Simulation summary

- CaAlSi3 [No. 156]: r2SCAN, for the best-conducting or the mean polarisation photon energy at which transitions between bands give an ε2 of 1 for the best-conducting or the mean polarisation 0.53 eV